Computed values

FeGeN2 [P63/mmc] was studied in DFT (PBEsol) (remark: without LO-TO splitting), where its maximum zone-center phonon frequency (no LO-TO splitting) equals 729 1/cm. cubic TiS2 [Fd-3m] (-2.25% biaxial strain in the (110) plane) was studied in PET-MAD-S 1.6+D3(BJ) (machine-learned potential) (remark: without LO-TO splitting), where its maximum zone-center phonon frequency (no LO-TO splitting) equals 416 1/cm. Ba2CoGa [R3m] was studied in DFT (PBEsol) (remark: without LO-TO splitting), where its maximum zone-center phonon frequency (no LO-TO splitting) equals 201 1/cm. Within DFT-LDA, Sn2AsTe [R-3m] (remark: without LO-TO splitting) is found to have a maximum zone-center phonon frequency (no LO-TO splitting) of 140 1/cm. Within DFT (PBEsol), Al4P3As [R3m] (P = 4 GPa) (remark: without LO-TO splitting) is found to have a maximum zone-center phonon frequency (no LO-TO splitting) of 476 1/cm. Mg2Sr [Fd-3m] was studied in HSE06 hybrid DFT (remark: without LO-TO splitting), where its maximum zone-center phonon frequency (no LO-TO splitting) equals 235 1/cm. Within PET-MAD-S 1.6 (machine-learned potential), RbInSe [Cmcm] (remark: without LO-TO splitting) is found to have a maximum zone-center phonon frequency (no LO-TO splitting) of 179 1/cm. Within MACE-MPA-0 (machine-learned potential), Ca2MgTe3 [Cc] (remark: without LO-TO splitting) is found to have a maximum zone-center phonon frequency (no LO-TO splitting) of 223 1/cm. SrOBr [C2/m] (at 3 GPa) was studied in PET-MAD-S 1.6+D3(BJ) (machine-learned potential) (remark: without LO-TO splitting), where its maximum zone-center phonon frequency (no LO-TO splitting) equals 859 1/cm. Within DFT (PBEsol), CaCu [Cmcm] (remark: without LO-TO splitting) is found to have a maximum zone-center phonon frequency (no LO-TO splitting) of 201 1/cm. TiTa4 [R-3m] ((0001)-plane biaxial strain: -3.6%) was studied in HISS (remark: without LO-TO splitting), where its maximum zone-center phonon frequency (no LO-TO splitting) equals 193 1/cm. Within r2SCAN meta-GGA, CdSnGeZnO4 [Pm] ([010]–[001] shear strain: +1.5%) (remark: without LO-TO splitting) is found to have a maximum zone-center phonon frequency (no LO-TO splitting) of 617 1/cm. Ga5AlP5As [P3m1] was studied in DFT (PBEsol) (remark: without LO-TO splitting), where its maximum zone-center phonon frequency (no LO-TO splitting) equals 443 1/cm. Within PET-OMat-S (machine-learned potential), Ti2NbV2Fe [C2/m] (-4.5% biaxial strain in the (100) plane) (remark: without LO-TO splitting) is found to have a maximum zone-center phonon frequency (no LO-TO splitting) of 407 1/cm. MgCdHg2S4 [I-42m] was studied in HSE06 hybrid DFT (remark: without LO-TO splitting), where its maximum zone-center phonon frequency (no LO-TO splitting) equals 331 1/cm. Within MACE-MPA-0 (machine-learned potential), Hf4Mo [I4/m] (remark: without LO-TO splitting) is found to have a maximum zone-center phonon frequency (no LO-TO splitting) of 131 1/cm.